[PBEsol on HSE06 geometries] 4H-SiC (P63mc), Ge on Si's site next to a vacancy of C, 4H polytype, charge +1, spin 1/2, on the hexagonal site of Si and the quasi-cubic site of C, about Cs symmetry, nucleus: Si with 3 C at 1.85 to 1.90 Å, with the most spin, mean of 2 alike (remark: the isotropic part lacks core polarization): Fermi-contact hyperfine coupling a for silicon-29 = -122 MHz, axial spin-dipolar term b of the ²⁹Si A-tensor (A∥ = a_iso + 2b) = -16.0 MHz
[HSE06] α-quartz silicon(IV) oxide (#154), substitutional N on the O site paired with substitutional N on the O site, charge -1, spin 1/2, about C1 symmetry, nucleus: Si with 2 N at 1.64 to 1.67 Å and 2 O at 1.65 Å, 1.67 Å from the atom with the most spin (remark: HSE06, which gave the structure, may spread the hole too far; the isotropic part lacks core polarization): Fermi-contact hyperfine coupling a for silicon-29 = 45.6 MHz, axial spin-dipolar term b of the ²⁹Si A-tensor (A∥ = a_iso + 2b) = 1.20 MHz
[HSE06] beta-trisilicon tetranitride (#176), substitutional C on the N site paired with an O interstitial, charge 0, spin 1/2, on the N site with 3 Si at a mean 1.74 Å, about Cs symmetry, nucleus: Si with 3 N at 1.71 to 1.74 Å and 1 C at 1.85 Å, 2.4 Å from the atom with the most spin (remark: the isotropic part lacks core polarization): Fermi-contact hyperfine coupling a for silicon-29 = 5.70 MHz, axial spin-dipolar term b of the ²⁹Si A-tensor (A∥ = a_iso + 2b) = 0.73 MHz
[DD-PBE0 on HSE06 geometries] Si (elemental silicon), substitutional Au paired with a F interstitial, charge 0, spin 1, about Cs symmetry, nucleus: Si with 4 Si at 2.34 to 2.36 Å, 3.73 Å from the atom with the most spin, mean of 2 alike (remark: the ground state is unsure; the isotropic part lacks core polarization): Fermi-contact hyperfine coupling a for silicon-29 = -15.3 MHz, axial spin-dipolar term b of the ²⁹Si A-tensor (A∥ = a_iso + 2b) = -2.47 MHz